First-principles data

PBE run on Sn2SSe in Pmn2_1, (100) slab, thickness t = 6.2 Å finished: VBM depth below vacuum = 5.10 eV